{"compound": "4H-silicon carbide", "system": "Re_C defect, 4H polytype, quasi-cubic (k) C site, charge +3, Re relaxed off the site, no free-carrier scattering, averaged over directions", "method": "PBEsol (partly with r2SCAN force constants) + T-matrix and Boltzmann transport", "remark": "the same calculation in r2SCAN missed its lab check on dopants that give free carriers; the defect's scattering is probably a little low; from a small supercell, whose images affect the defect strongly", "phonon thermal conductivity at room temperature and a defect density of 1 × 10¹⁷ cm⁻³ [W/m·K]": 417, "phonon heat conductivity for 1 × 10¹⁸ defects per cubic centimetre at room temperature [W/m·K]": 368, "lattice thermal conductivity κl (300 K, 1e19 defects/cm³) [W/m·K]": 236, "κ_latt(300 K) at a defect concentration of 1×10²⁰ cm⁻³ [W/m·K]": 90.2}